Crystal; Method; Remark; Result
BeTe (111)B covered by CdBr2 (0001) [4H polytype]; r²SCAN+rVV10; -; "interfacial work of separation 0.319 J m⁻²; shortest interatomic distance across the interface 2.31 Å; potential step due to the interface dipole -1.39 eV"
Im-3m Cs(110) on R-3m B(11-20), fit 2; r²SCAN+rVV10; this method failed a lab check: work of separation; interfacial work of separation 1.06 J m⁻²